First-principles data

crystal & symmetry & case & functional & result \\
\hline
InGa$_4$P$_3$Sb$_2$ & Imm2, #44 & +0.8% axial strain in the [001] direction & N12 & E$_{strained}$ − E$_{unstrained}$ 0.320 meV/atom; σ$_{uniaxial}$ (tensile > 0) 0.611 GPa \\
Al$_2$SeSCl$_2$ & Pm, #6 & +1.2% axial strain in the [010] direction & PET-OMAD-S+D3(BJ) (machine-learned potential) & E$_{strained}$ − E$_{unstrained}$ 0.751 meV/atom; σ$_{uniaxial}$ (tensile > 0) 0.830 GPa \\
Ni$_4$Pt$_4$Cu & I4/mmm, #139 & -1.5% isotropic strain within the (110) plane & MACE-MPA-0 (machine-learned potential) & E$_{strained}$ − E$_{unstrained}$ 4.315 meV/atom; ⟨σ$_∥$⟩ (tension positive) -3.578 GPa \\
B19 MoRh & - & +1% isotropic strain within the (100) plane & SevenNet-0 (machine-learned potential) & E$_{strained}$ − E$_{unstrained}$ 3.329 meV/atom; ⟨σ$_∥$⟩ (tension positive) 3.537 GPa \\
WAu$_3$ & Pmmn, #59 & -0.75% axial strain in the [010] direction & EAM (force field) & E$_{strained}$ − E$_{unstrained}$ 0.285 meV/atom; σ$_{uniaxial}$ (tensile > 0) -0.711 GPa \\
TiPdNi$_4$ & F$\bar{4}$3m, #216 & +2.4% axial strain in the [001] direction & PET-OMat-S (machine-learned potential) & E$_{strained}$ − E$_{unstrained}$ 4.559 meV/atom; σ$_{uniaxial}$ (tensile > 0) 4.913 GPa \\
Ir$_8$Ni & I4/mmm, #139 & -1% isotropic strain within the (110) plane & GFN1-xTB (tight binding) & E$_{strained}$ − E$_{unstrained}$ 2.237 meV/atom; ⟨σ$_∥$⟩ (tension positive) -2.528 GPa \\
Y2Ru2O7 & Fd-3m & -2% biaxial strain in the (001) plane & MACE-MPA-0 (machine-learned potential) & E$_{strained}$ − E$_{unstrained}$ 9.189 meV/atom; ⟨σ$_∥$⟩ (tension positive) -6.075 GPa \\